Computed values

According to r²SCAN, Mn on the Ni site at the Σ3 (111)[11̄0] symmetric tilt grain boundary of CsCl-type NiAl (solute coverage 1.76 atoms/nm²) (remark: not checked against measurements) has an E_seg at the most stable site vs. the same site type in bulk NiAl (negative if bound) of -0.41 eV.